Calculated properties

Lu₂CdS₄ (Fd-3m, cubic) by r2SCAN+rVV10 → total (electronic + ionic) dielectric constant 13
RbCl (Pm-3m, cubic) by r2SCAN+rVV10 → total (electronic + ionic) dielectric constant 6 [expt.: RbCl (Fm-3m): static permittivity 5 (at 2 MHz)]
PbO (P2₁/m, monoclinic) by r2SCAN+rVV10 → total (electronic + ionic) dielectric constant 34 [expt.: PbO (tetragonal, P4/nmm): static permittivity 25.9]
SrB₂C₂ (I4/mcm, tetragonal) by r2SCAN+rVV10 → total (electronic + ionic) dielectric constant 18
InHfTaN₄ (Ima2, orthorhombic) by DFT-r2SCAN → total (electronic + ionic) dielectric constant 46
PbSb₂Te₄ (P-3m1, trigonal) by r2SCAN+rVV10 → total (electronic + ionic) dielectric constant 98
TlIF₄ (C2/m, monoclinic) by DFT-HSE06 → total (electronic + ionic) dielectric constant 12
CaZrF6 (P-1) by DFT-r2SCAN → total (electronic + ionic) dielectric constant 10